PBEsol gives CoBC (P-6m2) a density of states within about 0.2 eV of the Fermi energy of 1.055 states/eV per atom, a Fermi velocity averaged over the Fermi surface of 1.847 10⁵ m/s, a DOS spin polarization near E_F of -86.95 % and a largest local spin magnetic moment μ_spin of 1.572 μB.
PBEsol gives Cd2Sn2MgS5 (Imm2, no. 44) (biaxially strained by +1.6% in the (010) plane, cell otherwise fixed) a density of states within about 0.2 eV of the Fermi energy of 0.136 states/eV per atom, a strain energy per atom of 5.226 meV atom⁻¹ and a mean biaxial stress (tension positive) of 2.585 GPa.
revPBE gives InKSTe (Pmm2, no. 25) a density of states within about 0.2 eV of the Fermi energy of 0.070 states/eV per atom.
r2SCAN gives Ta6CN2 (C2/m) (-2.4% biaxial strain in the (001) plane) a density of states within about 0.2 eV of the Fermi energy of 0.383 states/eV per atom, a strain energy per atom of 20.34 meV atom⁻¹ and a mean biaxial stress (tension positive) of -10.47 GPa.
rev-vdW-DF2 predicts that an isolated sheet of GeSe2 has a density of states within about 0.2 eV of the Fermi energy of 0.308 states/eV per atom.
GFN1-xTB (tight binding) predicts that rock-salt GeC (+1.5% equibiaxial strain in (001)) has a density of states within about 0.2 eV of the Fermi energy of 0.489 states/eV per atom, a Fermi velocity averaged over the Fermi surface of 5.534 10⁵ m/s, a strain energy per atom of 4.114 meV atom⁻¹ and a mean biaxial stress (tension positive) of 4.454 GPa.
PBEsol predicts that Co6WTa (P4/mmm, no. 123) (-1.2% equibiaxial strain in (001)) has a density of states within about 0.2 eV of the Fermi energy of 0.926 states/eV per atom, a strain energy per atom of 5.061 meV atom⁻¹ and a mean biaxial stress (tension positive) of -5.942 GPa.
PBE predicts that NbZrCN (R3m, no. 160) has a density of states within about 0.2 eV of the Fermi energy of 0.342 states/eV per atom and a Fermi velocity averaged over the Fermi surface of 6.488 10⁵ m/s.